Calculated properties

thenardite-type Ag$_2$SO$_4$ | MACE-MPA-0 (a learned potential that was trained on PBE), at its own relaxed structure and not DFT's | enthalpy of formation: -0.8 eV per atom [expt.: formation enthalpy -170.5 kcal/mol (298 K)]